Simulation summary

The V(Ti)⁰ defect (13-fold site) in Zr₆Ti₁₂O (R3̄m, no. 166) (38-site supercell) was studied in HSE06, where its density of electronic states g(E) within roughly 0.4 eV on either side of the Fermi level equals 0.684 states/eV per atom.
Within HSE06, the (111) surface of Mg3Ga (Pm-3m) (7.5 Å film) is found to have a density of electronic states g(E) within roughly 0.2 eV on either side of the Fermi level of 0.300 states/eV per atom.
The V(N)⁰ defect (site 2 of 4) in ditungsten trinitride (Cm, no. 8) (30-atom supercell, W-rich conditions) was studied in PBEsol, where its formation energy E_f equals 1.74 eV.
Within optB88-vdW, the V(Se)⁰ defect (site 3 of 4) in TiPt₃Se₈ (P3̄m1, no. 164) (36-atom supercell, elemental reference states) (remark: doubtful: it includes the strain energy of another functional's geometry) is found to have a formation energy E_f of 2.52 eV.
The (112̄0) face of BaAgBi (P6̄m2, no. 187) (4.9-Å-thick slab) was studied in PBEsol, where its E_vac − E_CBM equals 2.87 eV.
Within PET-MAD-S 1.6 (machine-learned potential), the V(P)⁰ defect (next to 2 Mo, 1 Nb and 3 Ta) in TaNbMoP₃ (Cm, no. 8) (36-atom supercell, elemental reference states) is found to have a formation energy E_f of 3.46 eV.
The N(P) defect (next to 4 Ga) in ordered In₀.₂₅Ga₀.₇₅P (Amm2, no. 38) (1 out of 16) was studied in r2SCAN, where its energy of substitution equals 1.80 eV.
Within r2SCAN, FePd₃Cu (C2/m, no. 12) is found to have a total magnetic moment per atom of 0.76 μB per atom.
The (010) surface of LaZn2GaAl (Imm2) (10.5 Å film) was studied in PBEsol, where its surface energy per unit area equals 1.35 J/m^2.
Within MS1, the (100) face of Hf₄AlP (I422, no. 97) (13.1-Å-thick slab) is found to have a density of electronic states g(E) within roughly 0.2 eV on either side of the Fermi level of 0.548 states/eV per atom.
Within PBEsol, Ac₄Cu₂Ag₂O₄SeS₃ (Fmm2, no. 42) is found to have a volume per atom of 18.9 Å3/atom.
Ba₃LaO₄ (I4/mmm, no. 139) was studied in HSE06, where its theoretical Eg equals 0.00 eV.
The (110) face of Al₂SiTe (I4̄2d, no. 122) (10.5-Å-thick slab) was studied in LDA, where its ionization potential equals 5.09 eV.
Within rVV10, the (100) face of AuAl (Pnma, no. 62) (6.2-Å-thick slab) is found to have a surface energy per unit area of 1.14 J/m^2.
CaNi₂Ga (P6₃/mmc, no. 194) was studied in MACE-MPA-0 (machine-learned potential), where its G_Hill equals 33.71 GPa, its Hill-averaged Young's modulus equals 86.33 GPa, its elastic modulus C11 equals 151.8 GPa, its elastic modulus C12 equals 65.98 GPa, its elastic modulus C13 equals 25.22 GPa and its elastic modulus C33 equals 89.33 GPa.
The (010) face of Pd₂Ni₃GeSi₃ (Amm2, no. 38) (10.7-Å-thick slab) was studied in vdW-DF3-opt2, where its density of electronic states g(E) within roughly 0.2 eV on either side of the Fermi level equals 0.405 states/eV per atom.
The (112̄0) face of copper indium disulfide (R3m, no. 160) (3.9-Å-thick slab) was studied in PBEsol, where its theoretical min. direct gap equals 1.376 eV. Experimentally, bulk CuInS2 (I-42d) has a band gap of 1.53 eV (bulk).
Zr₃NbC₂N₂ (P6̄m2, no. 187) was studied in r²SCAN+SOC, where its density of electronic states g(E) within roughly 0.4 eV on either side of the Fermi level equals 0.301 states/eV per atom.
Within BEEF-vdW, Mo₄GaSe₈ (I4̄m2, no. 119) (remark: doubtful: the smearing may have much effect on the result) is found to have a maximum local spin moment of 0.213 μB.
The (101) face of IrPtSn₄ (P4/mmm, no. 123) (11.1-Å-thick slab) was studied in BLYP, where its theoretical Eg equals 0.00 eV.
Within r²SCAN+rVV10, YNi₂Al₂ (I4/mmm, no. 139) is found to have a theoretical Eg of 0.00 eV.
An ultrathin sheet of Y₂CBr₂ (R3̄m, no. 166) (1 ML) was studied in rVV10, where its theoretical min. direct gap equals 0.938 eV.
The (10-10) surface of Y6AlSb2 (P-62m) (7.1 Å film) was studied in r2SCAN, where its E_vac − EF equals 3.09 eV.
Hf₃TiGa₂Si₄ (Cm, no. 8) was studied in PBEsol, where its volume per atom equals 16.1 Å3/atom.